Computed values

Crystal	Space group	System	Theory	Remark	Net spin on the atom (in its Voronoi cell) [electrons]
monoclinic HfO2	P21/c	Sn on Hf's site next to Ta on Hf's site, charge 0, spin 1/2, about C1 symmetry, nucleus: O with 1 Ta at 2.10 Å, 2 Hf at 2.14 to 2.23 Å and 1 Sn at 2.41 Å, 2.41 Å from the atom with the most spin	r2SCAN on HSE06 geometries	this charge is never the stable one	0.047